| formula | symmetry | case | theory | volume [Å³ per atom] |
|---|---|---|---|---|
| magnesium zinc mercury telluride MgZnHg4Te6 | Cm, #8 | - | DFT-PBEsol | 33.2 |
| In3Al2Sb3As2 | Cm, #8 | at 1.5 GPa | DFT-PBEsol | 28.7 |
| TaRuNi4 | F-43m | - | DFT (r2SCAN) | 12.0 |
| CoNi7Si2Ge2 | Pm | +1% biaxial strain in the (010) plane | PET-OMat-S (machine-learned potential) | 11.5 |